Computed values

HSE run on In3AlAs4 in Fmm2 finished: volume = 27 Å³/atom
HSE run on (010)-oriented cementite-type Cr3C surface, 16.5 Å thick film finished: density of states within about 0.2 eV of the Fermi level = 0.521 states/eV per atom